Computed values

| crystal | case | method | remark | result |
|---|---|---|---|---|
| amorphous Ga2O3 | Ga atom (bonded to 4 O; 3.53 Å from the defect) at an O vacancy (charge +2; the missing O was bonded to 3 Ga; nearest metals Ga at 2.4 Å, Ga at 2.4 Å, Ga at 3.0 Å, Ga at 3.2 Å and Ga at 3.5 Å) | HSE06 on r2SCAN geometries | such values missed their lab check; a learned potential made the glass; includes a lasting rearrangement of the glass | ⁷¹Ga C_Q 14.6 MHz |
| a-In–Ga–Zn–O with cation ratio In:Ga:Zn = 3:1:2 | Ga atom (bonded to 4 O at 1.79 to 1.95 Å), undefected host, quenched structure no. 4 | LAK on r2SCAN geometries | such values missed their lab check; a learned potential made the glass | ⁷¹Ga C_Q 24.5 MHz |
| a-In–Ga–Zn–O with cation ratio In:Ga:Zn = 1:2:1 | Ga atom (bonded to 4 O; 2.86 Å from the defect) at an O vacancy (charge 0; the missing O was bonded to 1 In and 2 Ga; nearest metals Ga at 1.4 Å, In at 1.7 Å, Ga at 2.9 Å, Zn at 3.3 Å and Ga at 3.4 Å) | LAK on r2SCAN geometries | such values missed their lab check; a learned potential made the glass | ⁷¹Ga C_Q 24.2 MHz |
| InGaZnO4 in a low-density amorphous state at 5.53 g/cm³ | Ga atom (bonded to 5 O; to 4 O without the defect; 3.21 Å from the defect) at an O vacancy holding two H (charge +2; as one H on metal and a hydroxyl; the missing O was bonded to 1 In, 1 Ga and 1 Zn; nearest metals Zn at 1.9 Å, In at 2.1 Å, Ga at 2.7 Å, Zn at 3.4 Å and Zn at 3.4 Å) | HSE06 on r2SCAN geometries | such values missed their lab check; a learned potential made the glass | ⁷¹Ga C_Q 15.4 MHz |
| amorphous In-Ga-O with In:Ga = 1:2 | Ga atom (bonded to 5 O at 1.89 to 2.02 Å), undefected host, quenched structure no. 1 | HSE06 on r2SCAN geometries | such values missed their lab check; a learned potential made the glass | ⁷¹Ga C_Q 17.4 MHz |
| amorphous Ga-Zn oxide (Ga:Zn = 5:1) | Ga atom (bonded to 5 O; 3.33 Å from the defect) at an O vacancy (charge +2; the missing O was bonded to 1 Ga and 2 Zn; nearest metals Ga at 2.3 Å, Zn at 2.9 Å, Ga at 2.9 Å, Zn at 2.9 Å and Ga at 3.3 Å) | HSE06 on r2SCAN geometries | such values missed their lab check; a learned potential made the glass | ⁷¹Ga C_Q 14.9 MHz |
| a-In–Ga–Zn–O with cation ratio In:Ga:Zn = 1:4:1 | Ga atom (bonded to 4 O; 2.69 Å from the defect) at interstitial H (charge -1; as H on metal; nearest metals Zn at 1.6 Å, Ga at 1.8 Å, Ga at 2.7 Å, Ga at 3.4 Å and Ga at 3.4 Å) | HSE06 on r2SCAN geometries | such values missed their lab check; a learned potential made the glass; usually not the lowest form at this charge; the sign means little, as η is near 1 | ⁷¹Ga C_Q 12.6 MHz |
| a-In–Ga–Zn–O with cation ratio In:Ga:Zn = 2:1:1 | Ga atom (with a share of the trapped electrons; neighbours O at 1.88, 1.89 and 1.99 Å; nearest metal In at 2.80 Å; 1.66 Å from the defect) at an O vacancy (charge 0; the missing O was bonded to 2 In, 1 Ga and 1 Zn; nearest metals Ga at 1.7 Å, In at 2.0 Å, In at 2.2 Å, Zn at 2.2 Å and Zn at 3.1 Å) | LAK on r2SCAN geometries | such values missed their lab check; a learned potential made the glass; it may ionize in a larger cell | ⁷¹Ga C_Q 14.5 MHz; η (EFG) 0.35 |
| amorphous In-Ga-O with In:Ga = 1:1 | Ga atom (bonded to 4 O at 1.80 to 1.89 Å), undefected host, quenched structure no. 3 | HSE06 on r2SCAN geometries | such values missed their lab check; a learned potential made the glass | ⁷¹Ga C_Q -18.6 MHz |
| a-In–Ga–Zn–O with cation ratio In:Ga:Zn = 1:3:2 | Ga atom (bonded to 4 O; 3.56 Å from the defect) (the lower in coupling of 2 such) at an O vacancy holding one H (charge -1; as H on metal; the missing O was bonded to 3 Ga; nearest metals Ga at 1.6 Å, Ga at 1.8 Å, Ga at 2.1 Å, Ga at 3.4 Å and Ga at 3.6 Å) | r2SCAN meta-GGA | such values missed their lab check; a learned potential made the glass; metals trap two of the electrons, and in HSE06 such forms are almost never as stable as charge +1 | ⁷¹Ga C_Q 14.9 MHz; η (EFG) 0.83 |
| amorphous Ga-Zn-O with Ga:Zn = 2:1 | Ga atom (bonded to 5 O at 1.87 to 2.07 Å), undefected host, quenched structure no. 1 | LAK on r2SCAN geometries | such values missed their lab check; a learned potential made the glass | ⁷¹Ga C_Q -9.4 MHz |
| amorphous In-Ga-Zn oxide (In:Ga:Zn = 2:2:1) | Ga atom (bonded to 4 O; 2.90 Å from the defect) at interstitial H (charge -1; as a hydroxyl; nearest metals Zn at 2.4 Å, In at 2.7 Å, In at 2.8 Å, Ga at 2.9 Å and In at 3.1 Å) | LAK on r2SCAN geometries | such values missed their lab check; a learned potential made the glass; metals trap two of the electrons, and in HSE06 such forms are almost never as stable as charge +1 | ⁷¹Ga C_Q 25.2 MHz |